| Formula | Symmetry | System | Method | Remark | Result |
|---|---|---|---|---|---|
| ZrNi5Zn7 | C2 | neutral Zn vacancy (next to 5 Ni, 8 Zn and 1 Zr), 26-atom cell, from the pure elements | PBEsol | - | E_f 1.64 eV |
| delafossite AgAlO2 | R-3m | Ta substituting for Ag, 1 in 7 | r²SCAN | - | lattice parameter along the a axis 2.887 Å; lattice constant c 18.64 Å; doped-site bond distance d_avg, averaged over the 2 nearest neighbours 1.970 Å; lattice volume change on a per-atom basis 1.823 % |
| Bi2HgSn | R-3m | - | HSE12 | - | calculated VBM–CBM gap 0.00 eV |
| Mg3Cd3Zn2S8 | P-4 | neutral Zn vacancy (site 2 of 2), 32-atom cell, from the pure elements | r²SCAN | - | E_f 4.86 eV |
| Au5Cu4Ge | P4/mmm | (110) surface plane, 6.6 Å film | r²SCAN | - | mean NN distance 2.644 Å; distance between the top and bottom atomic planes of the slab 4.622 Å; shortest interatomic distance 2.585 Å |
| cubic AlF3 | - | germanium replacing aluminum (GeAl), 1 in 16 | r2SCAN+rVV10 | - | energy of substitution 8.02 eV |
| GaMnRh2 | Fm-3m | (110) surface plane, 6.3 Å film | HISS | doubtful | spin polarisation near the Fermi level -30.55 % |
| IrRu2Si3 | P4/mmm | - | TM | doubtful: it includes the strain energy of another functional's geometry | ΔH_f -0.66 eV per atom |